First-principles data

Task: estimate the r2SCAN+rVV10 result for the band of the bend of OH bonded to Ga and In (mixed with the antisymmetric deformation of SiH3 bonded to O; the higher in wavenumber of 2 such; 2 modes per cell) at the reacting site before the step O-H* + O-SiH3* → (O)2SiH2* + H2 (earlier: SiH3(NiPr2) binds at O-H and loses NiPr2 as HNiPr2) on OH-terminated amorphous InGaZnO₄ (6.9 OH nm⁻²) (supercell cross-section 1.2 nm²) (remark: one small patch, and a learned potential made the glass).
Answer: portion of the band attributable to the stated motion 44 %

Task: estimate the r2SCAN+rVV10 result for the band of the O-C stretch of CH3 bonded to O (mixed with the antisymmetric Si-O stretch of O bonded to two Si; the lower in wavenumber of 2 such; one mode per cell) at the reacting site after the step O-H* + SiPh(OMe)3 → O-SiPh(OMe)2* + MeOH on OH-terminated amorphous SiO₂ (4.1 OH nm⁻²) (supercell cross-section 1.5 nm²) (remark: one small patch, and a learned potential made the glass; the product may have lower forms).
Answer: portion of the band attributable to the stated motion 45 %